{"formula": "monoclinic HfO2", "case": "point defect Ir_Hf, charge 0, spin 1/2, about C1 symmetry, nucleus: O with 1 Ir at 1.97 Å and 2 Hf at 2.07 to 2.09 Å, 1.97 Å from the atom with the most spin", "xc": "PBEsol on HSE06 geometries", "¹⁷O A_iso [MHz]": -2.51, "¹⁷O anisotropic HFCC A_aniso (A∥ = A_iso + 2A_aniso) [MHz]": -5.59, "¹⁷O quadrupole coupling constant [MHz]": -5.27, "atomic spin population (Voronoi partitioning) [electrons]": 0.032}
{"formula": "alpha-Al2O3", "case": "Mg_Al-Zn_Al associate, charge 0, spin 1, about C1 symmetry, nucleus: O with 2 Al at 1.84 to 1.94 Å, 1 Zn at 1.93 Å and 1 Mg at 2.06 Å, 2.92 Å from the atom with the most spin", "xc": "DFT-HSE06", "¹⁷O A_iso [MHz]": -13.8, "¹⁷O anisotropic HFCC A_aniso (A∥ = A_iso + 2A_aniso) [MHz]": -28.6, "¹⁷O quadrupole coupling constant [MHz]": -8.16, "ηQ": 0.26, "atomic spin population (Voronoi partitioning) [electrons]": 0.348, "atomic s spin population ρs (PAW sphere) [electrons]": 0.006}